formula  system  functional  remark  isotropic 115In hyperfine parameter at the most spin-polarized atom in charge state 0 [MHz]
As monovacancy near the interface of Al2O3-capped, In-terminated InAs(001)  site 2.0 Å inside InAs from interface 1, where the upper (001) face of InAs, terminated by cations, meets Al2O3, with 4 In nearest neighbours  hybrid DFT (HSE06)  one site in one model; the defect moves or rebonds away from this site; a charge may be bound only by the small cell; this method missed its lab check  2143.0